Calculated properties

near-interface O interstitial at Al2O3 on Al0.25Ga0.75N(0001), 0.5 Å into the Al0.25Ga0.75N from interface 1, the Ga face, (0001), of Al0.25Ga0.75N against Al2O3, bonded to 1 Al + 3 Ga at charge +2, bonded to 1 Al + 2 Ga at charge -2, Fermi level at the VBM of Al0.25Ga0.75N, against O2 molecules by HISS (remark: one site in one model; includes a wider rearrangement of the stack; the defect moves or rebonds away from this site; its depth differs with its charge; not checked against measurements) -> formation energy (charge -2) 8.03 eV
dangling bond on a Ga atom back-bonded to two As and one O, near the interface between Al2O3 and GaAs(001) terminated by Ga, 0.8 Å into the GaAs from interface 1, the upper cation-terminated (001) face of GaAs against Al2O3, total charge 0, reaction: among the atoms of Ga• + HF, a step that breaks As-Ga, Al-O and F-H and forms Al-F by LC-ωPBE (remark: one path at one site in one model; an end point may not be fully relaxed; not checked against measurements) -> energy of the initial state relative to the neutral dangling bond alone and HF in the gas 0.04 eV, energy of the final state relative to the neutral dangling bond alone and HF in the gas -1.15 eV
diamond cubic Si [Fd-3m], B on Si's site next to Pt on Si's site, net spin 1 μB at charge 0 and 0 μB at charge -1 by DD-r2SCAN -> mass-weighted displacement ΔQ between the charge states (0/-1) 1.19 amu^½ Å, largest displacement of an atom between the charge states (0/-1) 0.07 Å
extra nickel atom in compacted amorphous SiO2, charge +2, mean over cells' lowest sites by r²SCAN (remark: this method missed its lab check; the glass is a bond-switching model) -> distance from Ni to its nearest atom 2.02 Å
the gas-phase ion-pair formation e⁻ + BMe2(NHtBu) → BMe2⁻ + NHtBu⁺ (rearranged) + e⁻ by CCSD(T)//ωB97X-D3(BJ) (remark: not checked against measurements) -> thermochemical threshold energy at 0 K 10.41 eV
amorphous InGaZnO4 with 6.9 OH/nm², band of the Ga-O stretch of OH bonded to Ga (mixed with the rock of CH3 bonded to Ga; the higher in wavenumber of 2 such; one mode per cell) at the reacting site before the step O-GaMe2* + H2O → O-GaMe(OH)* + CH4 (earlier: GaMe3 binds at O-H and loses Me as CH4), 1.2 nm² cell by r2SCAN+rVV10 (remark: not checked against measurements; one small patch, and a learned potential made the glass) -> infrared intensity (per cell, field normal to the surface) 11 km/mol
gaseous CCl, name: chloromethylidyne radical by binary-encounter-Bethe (BEB) theory on G0W0 levels//ωB97X-D3(BJ) (remark: this method missed its lab check) -> peak total electron-impact ionization cross section 5.17 Å²
hydroxylated α-Al2O3(1-102), with 4.1 terminal OH and 4.1 bridging OH per nm², surface Al atom (bonded to 5 O, and to S of the adsorbate; 1.6 Å below the adsorbate-free surface's top heavy atom) beside reacted H2S (split into SH (on Al) and H (on O)), coverage 0.82 per nm² by PBEsol ΔSCF on r2SCAN+rVV10 geometries (remark: its lab check passed, but had no case like this; other products may be lower) -> core-level Al 2p3/2 binding-energy shift (relative to the substrate's own line) 0.21 eV
Hf [P63/mmc], in tension along [2-1-10], other stresses relaxed by r²SCAN -> lowest phonon frequency (over a small supercell's wavevectors without the translations, negative if imaginary, at 6.2% tensile strain) 0.93 THz
rutile SnO2 [#136], Sb-N pair (SbSn–NO), in its lowest form at each charge by DD-r2SCAN (remark: not checked against measurements) -> transition level above valence band (+1/0) 2.47 eV, pressure coefficient of the transition level's height above the valence band (+1/0) -2 meV/GPa, pressure coefficient of the transition level's depth below the conduction band (+1/0) 56 meV/GPa
the reaction AlH(CH3)2Cl* + RuCl(CO)3* → Al(CH3)2Cl* + RuHCl(CO)3* on Al/Ru-terminated RuAl(110) by harmonic transition-state theory on r2SCAN+rVV10//rev-vdW-DF2 (remark: the same calculation in rev-vdW-DF2 missed its lab check on barriers; the path's real top is probably higher; only an estimate, as no saddle converged; the slab's lower magnetic state isn't used) -> log10 of the forward rate constant in s⁻¹ (200 °C, per site at unit coverages) -10.2, log10 of the forward rate constant in s⁻¹ (300 °C, per site at unit coverages) -6.0, log10 of the forward rate constant in s⁻¹ (400 °C, per site at unit coverages) -3.0, log10 of the backward rate constant in s⁻¹ (300 °C, per site at unit coverages) -4.8
Si2H6* + I* → SiH3SiH2* + HI* step on Si-terminated Mo3Si(110) bearing an I precoverage of 5.9 atoms per nm², 1.35 nm² cell by harmonic transition-state theory on rev-vdW-DF2 (remark: this method missed its lab check on clean surfaces' barriers; it may split as it lands; the barrier may be too high, as the path starts above the reactants' lowest state; the layer rearranges into a higher form than its reference, and a lower one may exist) -> log10 of the forward rate constant in s⁻¹ (200 °C, per site at unit coverages) -1.9, log10 of the forward rate constant in s⁻¹ (300 °C, per site at unit coverages) 0.4, log10 of the forward rate constant in s⁻¹ (400 °C, per site at unit coverages) 2.0
BAs (F-43m) with 3.12% of the B atoms replaced by Si (1.1×10²¹ cm⁻³), periodic array of neutral dopants, at the undoped r2SCAN lattice, no spin-orbit coupling by HSE06 on r2SCAN geometries (remark: not checked against measurements) -> shift of the valence band edge on doping (aligned at the host's cores) -0.044 eV, spectral weight kept by the valence band edge 99 %, share of the valence band edge on Si 1.2 %, shift of the conduction band edge on doping (aligned at the host's cores) -0.134 eV, spectral weight kept by the conduction band edge 99 %, share of the conduction band edge on Si 4.2 %
bare (110)-oriented rutile GeO2 surface, etch step HF(g) → F (on 1 Ge) + H (on 1 O) (HF splitting its H-F bond, starting over Ge and O), 1.07 nm² cell by RPBE//r2SCAN+rVV10 (remark: not checked against measurements; sensitive to the slab's thickness) -> reaction energy (from the separated reactants to the product) -1.10 eV
A-La2O3, vacancy-F pair (VO–FO), charge -1, spin 1, on the O site with 6 La at a mean 2.73 Å and the O site with 4 La at a mean 2.39 Å, about Cs symmetry, nucleus: F with 6 La at 2.67 to 2.95 Å and 3 O at 2.96 to 3.06 Å, part of the defect, 4.91 Å from the atom with the most spin by r2SCAN on HSE06 geometries -> net spin on the atom (in its Voronoi cell) 0.034 electrons
β-Ga2O3, Mn-for-Ga substitution (MnGa), charge -1, spin 5/2, on the Ga site with 6 O at a mean 2.00 Å, about Cs symmetry, nucleus: Ga with 4 O at 1.80 to 1.87 Å, 3.27 Å from the atom with the most spin, mean of 2 alike by PBEsol on HSE06 geometries (remark: the isotropic part lacks core polarization) -> isotropic ⁶⁹Ga hyperfine coupling a 11.0 MHz, axial ⁶⁹Ga hyperfine coupling b (A∥ = a + 2b) 0.44 MHz
HfSiO4 [#141], H-Si pair (H_i–Si_Hf), charge +1 by r²SCAN (remark: such values missed their lab check; the frozen core may make Si's shifts 10 to 20% too large) -> initial-state Si 2p binding-energy shift from the perfect crystal (one atom 1.3 Å from the defect's centre) 2.86 eV, initial-state Si 2p binding-energy shift from the perfect crystal (one atom 2.9 Å from the defect's centre) -0.26 eV, initial-state Si 2p binding-energy shift from the perfect crystal (one atom 3.3 Å from the defect's centre, the lower in value of 2 sorts there) 0.43 eV, initial-state Si 2p binding-energy shift from the perfect crystal (one atom 3.3 Å from the defect's centre, the higher in value of 2 sorts there) 0.76 eV, initial-state Si 2p binding-energy shift from the perfect crystal (one atom 3.8 Å from the defect's centre) 0.83 eV
amorphous mixed oxide of indium, gallium and zinc in the atomic proportions 2:3:1, Zn atom (bonded to 5 O; 3.49 Å from the defect) at interstitial H (charge -1; as a hydroxyl; nearest metals Ga at 2.6 Å, Ga at 2.6 Å, Ga at 2.8 Å, Ga at 3.4 Å and Zn at 3.4 Å) by HSE06 on r2SCAN geometries (remark: such values missed their lab check; a learned potential made the glass; it may ionize in a larger cell; metals trap two of the electrons, and in HSE06 such forms are almost never as stable as charge +1) -> quadrupole coupling C_Q of ⁶⁷Zn 23.8 MHz
α-cristobalite SiO2(101) with 4.9 single silanols per nm², reaction O-SiH3* + iPrOH → O-SiH2(OiPr)* + H2 (co-reactant's ligand exchange; following O-H* + SiH3(NiPr2) → O-SiH3* + HNiPr2; the grafted Si is bonded to one O of the surface), 1.63 nm² cell by r2SCAN+rVV10 (remark: charges from the smooth valence density) -> Bader charge of the reacting Si atom at the transition state 2.91 e
gas-phase reaction of Ti(CH3)Cl3 with CH3CH(CH3)OH to form Ti(CH3CH(CH3)O)Cl3 by proton transfer and CH4 elimination by ωB97X-D3(BJ) -> reaction entropy at 298 K and 1 bar -30.2 J/(mol K), zero-point contribution to the reaction enthalpy 0.8 kJ/mol
adsorbate-free Al(111), band of the symmetric Si-C stretch of CH3 bonded to Si (one mode per cell) at the reacting site before the step SiMe3* → SiMe2* + Me* (earlier: SiMe3(NMe2) dissociates at its bond to NMe2), 1.1 nm² cell by PBEsol (remark: not checked against measurements) -> infrared intensity (per cell, field normal to the surface) 6.8 km/mol
reaction AlH3(N(CH3)3)* → AlH3* + N(CH3)3* on Al/Co-terminated CoAl(110) precovered with 17.6 Co per nm², 0.91 nm² cell by harmonic transition-state theory on r2SCAN+rVV10//rev-vdW-DF2 (remark: the same calculation in rev-vdW-DF2 missed its lab check on clean surfaces' barriers; the barrier may be far too high, as the path may not begin at the reactant's lowest pose; the energy of spin polarization is rev-vdW-DF2's; the path may rise further; only an estimate, as no saddle converged; the slab's lower magnetic state isn't used; may be too fast, as any rise to the separated fragments isn't counted; further bonds break past the saddle) -> log10 of the reaction probability per collision from the gas (300 °C) -4.0
(100) surface of Si0.5Ge0.5 with each dimer capped by OH at silicon and H at germanium, the groups alternating sides along the row, surface Si atom (bonded to O and Ge, and to F and Cl of the adsorbate; 0.5 Å above the adsorbate-free surface's top heavy atom) beside reacted ClF3 (split into Cl (on Si) and 3 × F (on Si)), coverage 0.82 per nm² by HSE06 ΔSCF on r2SCAN+rVV10 geometries (remark: one random arrangement of the alloy; other products may be lower) -> core-level Si 2p3/2 binding energy (from the vacuum level of the adsorbate-free surface, calibrated to one measured line) 107.01 eV, core-level Si 2p3/2 binding-energy shift (relative to the substrate's own line) 3.28 eV
amorphous Ga-Zn-O with Ga:Zn = 1:1, Ga atom (bonded to 4 O; 3.23 Å from the defect) at interstitial H (charge -1; as a hydroxyl; nearest metals Ga at 2.5 Å, Zn at 2.6 Å, Zn at 2.8 Å, Zn at 2.8 Å and Ga at 3.1 Å) by HSE06 on r2SCAN geometries (remark: such values missed their lab check; a learned potential made the glass; metals trap two of the electrons; includes a lasting rearrangement of the glass) -> quadrupole coupling C_Q of ⁷¹Ga 16.6 MHz